First-principles data

Mg2YIn5O2 in I4/mmm; PBEsol (remark: doubtful: the cell and its end members may not have kept one structure); energy of mixing from MgY3O and MgIn3O in the Pm-3m structure -136.3 meV/atom
Zn2GeSiAs4 in I-4; LDA; hole mass (harmonic mean over directions) 0.121 m_e
In3AlSb3As in Cm, -1.5% uniaxial strain along [100]; LDA; energy relative to the unstrained cell 1.510 meV/atom; uniaxial stress, positive in tension -1.023 GPa
Ba2Sr2Ti2Se7S in P1; PBEsol; volume 28.6 Å³/atom
W4NiGaC2 in P-6m2; MACE-MPA-0 (machine-learned potential); shear modulus (Hill average) 83.95 GPa; Young's modulus (Hill average) 227.2 GPa; elastic constant C11 357.1 GPa; elastic constant C12 190.9 GPa; elastic constant C13 224.5 GPa; elastic constant C33 328.2 GPa
WMnFeAl in F-43m, +2% biaxial strain in the (001) plane, other dimensions held; r²SCAN (remark: without LO-TO splitting); highest zone-center phonon 349 cm-1
Fe2RhAu in C2/m; PBEsol; density of states within about 0.4 eV of the Fermi level 0.832 states/eV per atom; spin polarisation near the Fermi level -31.08 %; largest spin moment on one atom 2.903 μB
PbMgSnSe3 in Imm2; AM05 (remark: without LO-TO splitting); highest zone-center phonon 217 cm-1
SiSe2O6 in P21/c; PBEsol; hole mass (harmonic mean over directions) 3.177 m_e; shear modulus (Hill average) 34.12 GPa; Young's modulus (Hill average) 82.69 GPa; highest zone-centre vibration of the computed cell 847.5 cm⁻¹; Poisson's ratio (Hill average) 0.212; longitudinal speed of sound in a polycrystal 4.816 km/s
LaYS2 in R3m; PET-OMat-S (machine-learned potential); lowest optical phonon at the zone centre (negative if imaginary) 112.6 cm⁻¹
ZnAl2SiO6 in R3; G0W0+BSE; refractive index at 589 nm with excitons 1.804
ordered MgTe0.25Se0.75 in Pm-3m, +2% biaxial strain in the (111) plane; r²SCAN; energy relative to the unstrained cell 7.026 meV/atom; mean in-plane stress, positive in tension 2.475 GPa
KLaZr2O6 in Imm2; TPSS; calculated band gap 3.84 eV
Ta3Cu2 in I4/mmm; PBEsol; lowest optical phonon at the zone centre (negative if imaginary) 98.48 cm⁻¹; resistivity from phonons at 300 K (in the basal plane) 17.05 μΩ cm; resistivity from phonons at 300 K (along c) 40.50 μΩ cm; electron-phonon coupling constant λ 0.447; electrons' mean free path at 300 K 5.752 nm
SrRhGe3 in I4mm; r²SCAN+SOC; formation energy -0.60 eV/atom
Ag2RhCu in P4mm; r²SCAN; calculated band gap 0.00 eV
TiCr2SiC4 in P3m1; PBEsol (remark: without LO-TO splitting); highest zone-center phonon 749 cm-1
Ag2InAlO2Se2 in P1; MACE-MPA-0 (machine-learned potential); volume 21.1 Å³/atom
TaTiMn in Imma; WC; density of states within about 0.2 eV of the Fermi level 0.733 states/eV per atom
AuGaSTe in Cc; BLYP; hole mass (harmonic mean over directions) 1.062 m_e
LaCu2Pt3 in Cmmm; PBEsol; longitudinal speed of sound in a polycrystal 4.227 km/s; transverse speed of sound in a polycrystal 2.101 km/s; elastic Debye temperature 273.2 K
Si5C3 in Amm2, at 4 GPa; TM; density of states within about 0.2 eV of the Fermi level 0.278 states/eV per atom
FePd in Fddd; r²SCAN; volume 13.8 Å³/atom
ErPt5 in P6/mmm; r²SCAN; magnetic moment 0.47 μB/atom
Ca3HgZn2Te6 in P3m1; r²SCAN; volume 37.0 Å³/atom
AuBi3O6 in P2/m; r²SCAN-L; calculated band gap 1.19 eV
La2CrNiO6 in R-3; PBEsol (remark: without LO-TO splitting); highest zone-center phonon 626 cm-1
Co2NiIn2 in R3m; PET-OMat-S (machine-learned potential); formation energy 0.19 eV/atom
AuPbTeF in P4/nmm, at 6 GPa; PBEsol (remark: without LO-TO splitting); highest zone-center phonon 241 cm-1
Cs2Be2PAs in P-6m2; HSE06; calculated band gap 0.90 eV
CaGeN in P4/nmm; PBEsol (remark: without LO-TO splitting); highest zone-center phonon 732 cm-1
CuAsS in Pmn21, on the lattice of NiAsS; r²SCAN; resistivity at 300 K 34.3 μΩ cm